Calculated properties

- MnCo3PbSn3 (space group R3): MACE-MPA-0 (machine-learned potential) (remark: without LO-TO splitting) ω_max(Γ) 205 cm^-1
- VWS2Se2 (space group P3m1): PBE+D3(BJ) electronic DOS in a window of about ±0.2 eV centered on the Fermi energy 0.275 states/eV per atom, spin polarization around the Fermi energy -38.37 %, maximum site-projected spin moment 0.733 μB
- L12 CuNi3, at 4 gigapascals: MACE-MPA-0 (machine-learned potential) average volume per atom 11.0 Å³/atom
- PbCl2, isolated sheet, uniaxial Δa/a_0 = +0.5%, with a the shortest lattice vector: PBEsol electron affinity 4.30 eV
- LaMoGe3 (space group P63/mmc): MACE-MPA-0 (machine-learned potential) average volume per atom 20.1 Å³/atom
- NbWS2Se2, sheet, -1.6% biaxial strain in its plane: PBE electronic DOS in a window of about ±0.2 eV centered on the Fermi energy 0.567 states/eV per atom, strain-induced change in total energy 8.069 meV atom⁻¹, mean in-plane 2D stress (positive = tensile) -2.349 N/m
- ZrNbSi4 (space group Amm2): PBEsol average volume per atom 15.5 Å³/atom
- InGaS2, sheet: HSE06@PBE calculated minimum direct band gap 2.700 eV
- Ba3Al2Si2 (space group Immm), -3% biaxial strain in the (100) plane: r2SCAN electronic DOS in a window of about ±0.2 eV centered on the Fermi energy 0.401 states/eV per atom, strain-induced change in total energy 16.57 meV atom⁻¹, average in-plane stress (σ_xx + σ_yy)/2 (tensile > 0) -2.872 GPa
- ordered AlAs0.5Sb0.5 (space group R3m), under biaxial strain of +0.8% in the (10-10) plane: revPBE+D3(BJ) average volume per atom 25.5 Å³/atom
- ordered Mg0.75Zn0.25O (space group Pmmm), -1% strain applied along the [100] axis: PBEsol longest Zn bond length in the first coordination shell 2.129 Å, average strain perpendicular to the loading direction 0.219 %
- Ca2AuN (space group Fm-3m), at 10 GPa: LAK electron effective mass 0.17 m_e